GdCo2Si2 (space group I4/mmm) by r2SCAN (remark: metallic, and in good metals electrons carry most of the heat) => K/G 1.43, longitudinal wave speed c$_L$ 6.23 km s⁻¹, speed of sound (transverse waves) 3.75 km s⁻¹, average elastic wave velocity v$_m$ 4.15 km s⁻¹, Θ$_D$ 505 K, minimum lattice thermal conductivity 1.3 W/mK